Compound; Symmetry; System; Theory; Remark; Result
hydroxylated α-Al2O3(0001), with 15.3 bridging OH per nm²; -; "band of the skeletal bend at C bonded to O and Ru (mixed with the skeletal bend at Ru bonded to six C and O; the lower in wavenumber of 2 such; one mode per cell) at the reacting site after the step Ru(chd)(CO)3 → Ru(chd)(CO)2* + CO (chd = 1,3-cyclohexadiene), 1.4 nm² cell"; r²SCAN+rVV10; "not checked against measurements; the product may have lower forms; less sure, as it couples to atoms that were held"; IR intensity per cell from the dynamic dipole normal to the surface 0.0 km/mol
HfC; Fm-3m; Cr migration by the interstitial mechanism; r²SCAN; -; "Bader charge of Cr in the lowest-energy configuration 0.90 e; Cr magnetic moment in the lowest-energy configuration 0 Bohr magnetons; relaxation volume in the lowest-energy state 19.9 Å³; d_min(Cr-C) in the lowest-energy configuration 1.89 Å; d_min(Cr-Hf) in the lowest-energy configuration 2.39 Å"
amorphous SiO2 of low density; -; one NO molecule, at one cell's bottleneck, centred 3.23 Å from the nearest atom of the undisturbed glass, closest contact N to O 3.22 Å, at the transition state; r²SCAN+rVV10; "the glass is a bond-switching model; the search can miss sites where the gas takes an electron or reacts; the top is approximate, as no saddle converged"; "net charge of the molecule from Bader analysis 0.00 e; spin population on the molecule normalised to that of the free molecule 0.99; molecular bond length 1.165 Å; maximum atomic displacement of the glass 0.01 Å; glass-network distortion energy ΔE_dist 0.00 eV"
silicon adatom on a (001)-oriented, Si-terminated surface of MnP-structure PdSi; -; ideal cut, lowest-energy termination; GGA-PBEsol; "not checked against measurements; a lower form of the defect may exist; may depend on the cell's size; may not be converged with the cell's size; this ideal face wouldn't be stable in equilibrium"; effective energy of formation at 300 °C with respect to the bulk stoichiometric crystal -1.37 eV